Within r2SCAN, the (11-1) face of monoclinic silver carbonate in P21/m (AgO termination above C) is found to have a surface energy of 0.37 J/m2.
Within r2SCAN, the (010) surface of CaH2P2O7 in C2/c (ending in 2 H over 2 O and 2 O) is found to have a surface energy of 0.59 J/m2.
Within r2SCAN, the (110) face of hollandite KV4O8 (a half layer of K termination above O) is found to have a surface energy of 0.69 J/m2.
The (11-20) surface of AuScO2 in R-3m (ending in AuScO2 over AuScO2) was studied in r2SCAN, where its surface energy equals 1.14 J/m2.
Within r²SCAN+rVV10, the (110) face of orthorhombic K-Au-Bi compound K2AuBi in Cmcm (K termination above Bi) is found to have a surface energy of 0.38 J/m2.
Within r2SCAN, the (102) surface of Ba3B2N4 in P212121 (ending in half a plane of N over half a plane of Ba, half a plane of N and N) is found to have a surface energy of 0.62 J/m2.
Within r2SCAN, the (10-11) face of hexagonal La-Ga compound LaGa2 in P6/mmm (Ga termination above La) is found to have a surface energy of 0.99 J/m2.
The (10-12) face of omega-tungsten diboride (W termination above B) was studied in r2SCAN, where its surface energy equals 2.44 J/m2.
The (001) face of tetragonal nickel niobate in P42/mnm (a half layer of NiO2 termination above NbO2) was studied in r²SCAN+U, where its surface energy equals 1.25 J/m2.
Within r2SCAN, the (10-10) face of hexagonal Fe-Ni compound FeNi3 in P63/mmc (2 Ni termination above FeNi) is found to have a surface energy of 2.41 J/m2.
Within r2SCAN, the (110) face of monoclinic CuTaO3 (copper tantalum oxide) in C2/m (O termination above O and Cu) is found to have a surface energy of 0.75 J/m2.
Within r2SCAN, the (11-1) face of monoclinic GeSi2S6 in C2/c (S termination above S and SiS) is found to have a surface energy of 0.11 J/m2.